{"formula": "Cu3Al", "sg": "Pmmn", "xc": "PBE", "d_max from Al to its first coordination shell [Å]": 2.622}
{"formula": "RuNbO4", "sg": "Cmmm", "xc": "PBEsol", "N(E) within ~0.2 eV of EF [states/eV per atom]": 0.688}
{"formula": "Rb3NbO8", "sg": "I-42m", "case": "-1% biaxial strain in the (100) plane", "xc": "revTPSS", "conduction-band effective mass [m₀]": 2.23}
{"formula": "cubic BaTiO3", "sg": "Pm-3m", "experiment": "band gap = 3.41 eV (thermal gap from high-temperature equilibrium conductivity (above 600 C), conductivity minimum vs PO2)", "xc": "PBE", "calculated lowest direct band-gap energy E_dir [eV]": 1.889}